Computed values

[harmonic transition-state theory on optB88-vdW//rev-vdW-DF2] reaction Ir(MeCp)(chd)* → Ir(cyclo[CH2CHCHCHCHCH])(MeCp)* + H* on Ir(111), chd: 1,3-cyclohexadiene (remark: the same calculation in rev-vdW-DF2 missed its lab check on barriers; an adsorbate's ring lies on the surface, and has nearly left its metal): log10 of the backward rate constant in s⁻¹ (300 °C, per site at unit coverages) = -12.3
[LAK on r²SCAN geometries] InGaZnO₄:W (R3m) at a doping concentration of 7.7×10²⁰ cm⁻³ (6.25% of Ga replaced), Ga, Zn in separate layers, ordered array of neutral dopants, undoped-host r2SCAN cell, site point group 3m, SOC off (remark: not checked against measurements; another form is close in energy, and other methods may prefer it): magnetic moment per dopant = 2.02 μB, magnetic moment on W = 1.55 μB, magnetic moment on W's neighbors = 0.16 μB
[HSE06 on r²SCAN geometries] amorphous In-Ga oxide (In:Ga = 3:1), In atom (bonded to 5 O and 1 H; to 6 O without the defect; 2.30 Å from the defect) at interstitial H (charge -1; as H on metal; nearest metals In at 1.8 Å, In at 2.1 Å, In at 2.3 Å, In at 2.8 Å and In at 3.5 Å) (remark: such values missed their lab check, which had only other elements; a learned potential made the glass; usually not the lowest form at this charge): quadrupole coupling C_Q of ¹¹⁵In = 173 MHz
[r²SCAN] amorphous In-Zn-O with In:Zn = 5:1, O atom (bonded to 3 In and 1 Zn; 3.67 Å from the defect) at an O vacancy holding one H (charge +1; as H on metal; the missing O was bonded to 4 In; nearest metals In at 2.0 Å, In at 2.4 Å, In at 2.4 Å, In at 2.9 Å and In at 3.4 Å) (remark: not checked against measurements; a learned potential made the glass; without the cell's charged background, about 0.2 eV higher per unit of positive charge; with the core hole its sign may differ): initial-state O 1s binding-energy shift (relative to its element's mean in the defect-free film) = 0.25 eV, initial-state O 1s binding-energy shift (relative to the same atom without the defect) = -0.07 eV
[HSE06 on r²SCAN geometries] amorphous Ga-Zn-O with Ga:Zn = 1:1, O atom (bonded to 3 Ga; 3.25 Å from the defect) at interstitial H (charge -1; as a hydroxyl; nearest metals Zn at 2.4 Å, Zn at 2.5 Å, Ga at 2.6 Å, Ga at 2.8 Å and Zn at 3.0 Å) (remark: such values missed their lab check; a learned potential made the glass; metals trap two of the electrons; includes a lasting rearrangement of the glass): quadrupole coupling C_Q of ¹⁷O = 6.38 MHz
[HSE06] 2H-AlN, complex of a zinc atom occupying an aluminum lattice site and a calcium atom occupying an aluminum lattice site (ZnAl–CaAl), charge +1, spin 3/2, about Cs symmetry, nucleus: Ca with 5 N at 2.19 to 2.74 Å, part of the defect, 2.22 Å from the atom with the most spin (remark: a state with opposed spins is lower; the ground state is unsure): quadrupole coupling eQVzz/h of ⁴³Ca = 3.56 MHz, field-gradient asymmetry η = 0.70, net spin on the atom (in its Voronoi cell) = 0.126 electrons, net s spin on the atom (in its PAW sphere) = 0.025 electrons, net p spin on the atom (in its PAW sphere) = 0.025 electrons, net d spin on the atom (in its PAW sphere) = 0.088 electrons
[r²SCAN] AlRu in Pm-3m, free-standing 1.12 nm thick (111) film, 13 atomic planes, Al termination on each side, ordered O adsorption on the top surface at 6.5 atoms nm⁻², [1-21] transport at 300 K (remark: not checked against measurements): ballistic conductance per width (Fermi level shifted by -0.2 eV) = 9.90 G₀/nm, ballistic conductance per width (Fermi level shifted by -0.1 eV) = 9.37 G₀/nm, ballistic conductance per width (Fermi level shifted by +0.1 eV) = 6.18 G₀/nm, ballistic conductance per width (Fermi level shifted by +0.2 eV) = 6.14 G₀/nm
[BEEF-vdW on rescaled rev-vdW-DF2 geometries] single Ta-for-Co substitution 1.9 Å under the mixed Co–Si termination of CoSi₂(110), Ta moves off-site on relaxation (remark: the same calculation in rev-vdW-DF2 missed its lab check on pure metals; metastable, as the impurity lies lower away from the site): substitution energy (Ta taken from solid Ta, Co returned to ferromagnetic solid Co) = 1.76 eV
[r²SCAN] amorphous In-Ga-O with In:Ga = 1:1, O atom (bonded to 2 In and 1 Ga; 2.74 Å from the defect) at interstitial H (charge +1; as a hydroxyl; nearest metals Ga at 2.4 Å, Ga at 2.4 Å, In at 2.8 Å, In at 2.9 Å and Ga at 3.0 Å) (remark: not checked against measurements; a learned potential made the glass; includes a lasting rearrangement of the glass; without the cell's charged background, about 0.2 eV higher per unit of positive charge; with the core hole its sign may differ): initial-state O 1s binding-energy shift (relative to its element's mean in the defect-free film) = -0.20 eV, initial-state O 1s binding-energy shift (relative to the same atom without the defect) = 0.23 eV
[HSE06] diamond cubic Si in Fd-3m, Pt on Si's site next to interstitial F, net spin 0 μB at charge +1 and 1 μB at charge 0, in a metastable form at charge +1 (remark: such barriers missed their lab check, and real ones can be far lower): Marcus capture barrier (electron capture at charge +1) = 0.40 eV, Marcus capture barrier (hole capture at charge 0) = 0.46 eV
[r²SCAN ΔSCF on r²SCAN+rVV10 geometries] clean Co(0001), N atom (bonded to N, and to Co of the surface) of intact adsorbed N2, at a coverage of 1.19/nm² (remark: not checked against measurements): core-level N 1s binding-energy shift (relative to N bonded to N in gaseous N2, after adding the adsorbate-free surface's work function) = -4.75 eV, initial-state part of the N 1s shift (relative to N bonded to N in gaseous N2, after adding the adsorbate-free surface's work function) = 0.88 eV, final-state (screening) part of the N 1s shift (relative to N bonded to N in gaseous N2, after adding the adsorbate-free surface's work function) = -5.63 eV
[optB88-vdW//rev-vdW-DF2] NiCp(NO) adsorbed on Ni-terminated δ-Ni2Si(100) (axes b < a < c) precovered with 4.8 I per nm², 1.05 nm² cell (remark: the same calculation in rev-vdW-DF2 missed its lab check on clean surfaces; an adsorbate's ring lies on the surface, and has nearly left its metal; it binds differently on the clean surface): change in adsorption energy from the clean surface (positive if weaker) = 1.37 eV
[r²SCAN] amorphous In-Zn-O with In:Zn = 1:2, O atom (bonded to 1 In and 3 Zn; 3.40 Å from the defect) at an O vacancy holding two H (charge 0; as two H on metals; the missing O was bonded to 2 In and 1 Zn; nearest metals Zn at 1.8 Å, In at 1.9 Å, In at 2.4 Å, In at 3.1 Å and Zn at 3.6 Å) (remark: such values missed their lab check; a learned potential made the glass): quadrupole coupling C_Q of ¹⁷O = -3.59 MHz, field-gradient asymmetry η = 0.60
[r²SCAN+rVV10//rev-vdW-DF2] hydrogen transfer to the surface (Si₃H₈* → SiH₃SiHSiH₃* + H*) on tetragonal WSi₂(112) with Si termination and an initial Si adatom density of 9.6 nm⁻², slab area 1.24 × 10⁻¹⁴ cm² per cell (remark: not checked against measurements; the surface itself rearranges): reaction energy (each species adsorbed separately) = -1.30 eV
[r²SCAN with semicore states] amorphous Ga-Zn-O with Ga:Zn = 1:2, Ga atom (bonded to 4 O at 1.81 to 1.86 Å), sample 3, generated by quenching, no defect introduced (remark: such values missed their lab check; a learned potential made the glass): quadrupole coupling C_Q of ⁷¹Ga = -14.8 MHz
[harmonic transition-state theory on r²SCAN+rVV10//rev-vdW-DF2] the reaction HCHO* → CH2* + O* on Mo(110) precovered with 6.2 I per nm², 1.12 nm² cell (remark: the same calculation in rev-vdW-DF2 missed its lab check on clean surfaces' barriers; any barrier to entering the layer is left out): log10 of the reaction probability per collision from the gas (300 °C, if the layer doesn't block it) = 0.0
[r²SCAN] substitutional platinum on an ruthenium site in a-Ru₇₂B₂₈, average over sites (remark: not checked against measurements; a learned potential made the glass; sites were chosen for an easy hop of the host's atom): barrier to hop into a neighbouring Ru vacancy = 0.61 eV
[HISS] self-trapped holes (a peroxide at charge +2) in amorphous In-Ga-Zn oxide (In:Ga:Zn = 2:1:2), around an O site at the top of the valence band (atoms within a few Å), original neighbours Zn 1.91 Å, Zn 1.95 Å, In 2.04 Å, Zn 2.22 Å (remark: a learned potential made the glass; not checked against measurements, and a related check on crystals missed; a single hole may be bound too weakly; one site in one model): effective correlation energy U = -0.50 eV
[ωB97M-V/C-PCM//B3LYP-D4] aqueous oxidation of the Si-Ge bond in Si(GeH₃)₂(OH)-GeH₃, a cluster model of SiGe, by peracetic acid with HF, multi-step oxidation pathway, 3 extra explicit waters, 1 mol L⁻¹ pre-associated etchant (remark: this method missed its lab check; the change with temperature is unreliable; ωB97M-V's barriers for Ge and SiGe are far above those from measured etch rates): log10 of the Eyring rate per bond in s⁻¹ (80 °C, 1 mol/L of preassociated etchant) = -1.9
[r²SCAN] SiGe (F-43m) with Mg replacing 1.56% of the Ge atoms (3.7×10²⁰ cm⁻³), periodically doped ordered alloy, neutral impurities, r2SCAN cell parameters from before doping (remark: not checked against measurements): mean linear lattice strain if the cell were freed = 0.131 %, linear lattice strain per dopant density = 3.57 Å³, calculated change in the band gap from the dopants' lattice strain alone = 0.006 eV
[LDA] rock salt AlN with Sr on 8.33% of the cation sites and Ti on 8.33% of the cation sites, stress-free, one quasi-random Al40Sr4Ti4N48 cell (remark: not checked against measurements): lattice constant a = 4.156 Å
[rev-vdW-DF2] bare GaN(10-10) surface, ordered monolayer of the phosphonic acid C18H39O3P (R-PO(OH)2 → RPO3H* + H*, R = octadecyl, H* on a surface anion), molecules packed at 3.04 per nm², 1 to a cell (remark: protons moved, so the layer isn't quite the equation's product): number of gauche bonds in the tails = 0 per cell, mean number of bonds to the surface = 2 per molecule, mean bond length from the molecule's O to the surface's Ga = 1.85 Å
[DD-PBE0 on HSE06 geometries] tetragonal rutile SnO₂, cobalt atom occupying a tin lattice site (CoSn), charge -1, spin 2, about D2h symmetry, nucleus: Co with 6 O at 2.01 to 2.04 Å, part of the defect and with the most spin (remark: transition-metal guests' couplings missed their lab check; the orbital term is left out, and may be large): isotropic ⁵⁹Co hyperfine coupling a = -172 MHz, axial ⁵⁹Co hyperfine coupling b (A∥ = a + 2b) = 46.9 MHz
[r²SCAN+rVV10] short-circuited TiN(111)/Hf₀.₅Zr₀.₅O₂(001)/TiN(111) capacitor with a polar Pca2_1 film and Ti-terminated electrodes, 8 cation planes thick, ordered alloy, rock-salt TiN strained to fit the film, abrupt single-domain model, polarization counted from cubic fluorite, polarized from bottom to top, with one O vacancy between cation planes 2 and 3 from the bottom, on a site that is threefold in the bulk, one per 79 Å², neutral cell, planes counted from the interface that the polarization points away from (remark: not checked against measurements; the film became distorted at an interface): defect-induced band shift relative to the Fermi level in cation plane 7 = 0.00 eV, defect-induced band shift relative to the Fermi level in cation plane 8 = 0.00 eV